Simulation summary

## SrAu2InAl (I-4m2)
r²SCAN results
formation energy per atom: -0.62 eV per atom

## VPdAu (#107)
r²SCAN results
formation energy per atom: -0.23 eV per atom

## CaP15 (#2)
r²SCAN+rVV10 results
formation energy per atom: -0.16 eV per atom

## Pt5Al2Ge (#55)
r²SCAN results
formation energy per atom: -0.70 eV per atom

## SrAg2Ga2 (#129)
r²SCAN results
formation energy per atom: -0.31 eV per atom

## MnCoGe4 (I4/m)
r²SCAN results
formation energy per atom: 0.04 eV per atom

## Cr3O8 (#58)
r²SCAN+U results
formation energy per atom: -1.65 eV per atom

## Rh2AsO6 (P42/mnm)
r²SCAN results
formation energy per atom: -1.06 eV per atom

## BaPd4O8 (#166)
r²SCAN results
formation energy per atom: -0.87 eV per atom

## Pm5Co2O12 (C2/m)
r²SCAN+U results
formation energy per atom: -2.80 eV per atom

## RuIrPd (#156)
r²SCAN results
formation energy per atom: 0.02 eV per atom

## TmRu4B4 (I41/acd)
r²SCAN results
formation energy per atom: -0.55 eV per atom

## CaCu2Si (#194)
r²SCAN results
formation energy per atom: -0.34 eV per atom

## La2Sc2As2O (I4/mmm)
r²SCAN results
formation energy per atom: -1.94 eV per atom

## ScZr5Ru6 (#65)
r²SCAN results
formation energy per atom: -0.73 eV per atom

## Cs2RbNp3O12 (#166)
r²SCAN results
formation energy per atom: -2.62 eV per atom

## Sc3ZrSn2 (#115)
r²SCAN results
formation energy per atom: -0.63 eV per atom

## EuC10 (#204)
r²SCAN results
formation energy per atom: 0.19 eV per atom

## Y2Nb3Ge4 (Pnma)
r²SCAN results
formation energy per atom: -0.82 eV per atom

## K2TlBi (#57)
r²SCAN+rVV10 results
formation energy per atom: -0.41 eV per atom

## Fe13Ga9 (#12)
r²SCAN results
formation energy per atom: -0.10 eV per atom

## Sc3CuN (#221)
r²SCAN results
formation energy per atom: -0.92 eV per atom

## YZrAs (I4/mmm)
r²SCAN results
formation energy per atom: -1.13 eV per atom

## Sc3CuGa3 (#12)
r²SCAN results
formation energy per atom: -0.62 eV per atom

## Ni3ZrS3 (#148)
r²SCAN results
formation energy per atom: -0.87 eV per atom

## MgRuIrSi (#216)
r²SCAN results
formation energy per atom: -0.56 eV per atom

## RhIr2Zn (C2/m)
r²SCAN results
formation energy per atom: -0.14 eV per atom

## Ag3Au4Al2 (#12)
r²SCAN results
formation energy per atom: -0.17 eV per atom

## KNa2FeO3 (#62)
r²SCAN+U results
formation energy per atom: -1.70 eV per atom

## CsLiSe (#129)
r²SCAN+rVV10 results
formation energy per atom: -1.41 eV per atom

## Rb2LiBO3 (#5)
r²SCAN results
formation energy per atom: -2.19 eV per atom

## Bi2Mo3O10(TeO3)2 (C2/c)
r²SCAN results
formation energy per atom: -1.70 eV per atom